Computed values

With a mean-field microkinetic model on r²SCAN+rVV10//rev-vdW-DF2 (worse than guessing on published processes), we obtain for thermal ALD of NbSi2 on Si-terminated NbSi2(10-12) from NbH3Cp2, then SiH4 (doses: 10 Pa for 2 s then 100 Pa for 10 s, with 5 s purges) (remark: this model missed its lab check; the model has no sink for the precursor's carbon, so any that stays limits growth; saturation is unsure, as dense layers rebuild the surface; no growth of NbSi2; that may be false, as this functional puts deposition too far uphill; not yet steady) a net GPC (Nb, 100 °C) of 0.00 atoms/nm² and a net GPC (Si, 100 °C) of 0.00 atoms/nm². With r²SCAN+rVV10, we obtain for wurtzite GaN with Mg on 25% of the cation sites and Ge on 25% of the cation sites (stress-free, one quasi-random Ga24Mg12Ge12N48 cell) a mean Bader charge on Ga atoms of 1.66 e, a mean Bader charge on Mg atoms of 1.70 e, a mean Bader charge on Ge atoms of 2.05 e and a mean Bader charge on N atoms of -1.77 e.